- hexagonal Gd2O2S (space group P-3m1): RS-DDH net magnetic moment 2.8 μB/atom
- SrCaZrPbO6 (space group R3), +1.6% uniaxial strain along [1-100], other dimensions held: GW (G0W0@PBEsol) calculated band gap 3.5 eV
- tetragonal ZrNbN₂ (space group P4/mmm): HSE density of states within about 0.2 eV of the Fermi level 0.367 states/eV per atom, mean Fermi velocity 9.674 10⁵ m/s
- tetragonal BeTe (space group P4₂/mnm), under 1 GPa pressure: HSE calculated smallest direct gap 2.911 eV; vs measured: BeTe (zinc blende, F-43m) at ambient pressure: smallest direct gap = 4.1 eV (300 K, optical reflection)